{"formula": "diffusion of the interstitial C along the Σ11 (113)[1-10] symmetric tilt grain boundary in fluorite NiSi2", "xc": "GGA-PBEsol", "remark": "not checked against measurements; some host atoms leave their sites in the lowest form", "defect formation energy at the boundary minus that of the same defect in bulk NiSi2 [eV]": -2.03}